DFT results

Compound  Symmetry  Functional  Result
Rb2CuHCl6  I4/mmm  r²SCAN+rVV10  average Rb Bader charge 0.88 e; average Cu Bader charge 1.01 e; average H Bader charge 0.42 e; average Cl Bader charge -0.53 e
Gd$_{10}$Si$_{8}$O$_{3}$  P6/mmm  r2SCAN  worst-axis resistivity scaling figure of merit ρ$_{0}$ × λ 60.4 ×10⁻¹⁶ Ω m²; degree of spin polarization of the current 9 %
Sr3Fe2O5Cl2  I4/mmm  r²SCAN+U  ab-plane effective electron mass 20 m₀
calcium ruthenium gallium carbide Ca$_{2}$Ru$_{2}$Ga$_{2}$C  C2/m  r2SCAN  density of electronic states at ε$_{F}$ 0.58 per eV per atom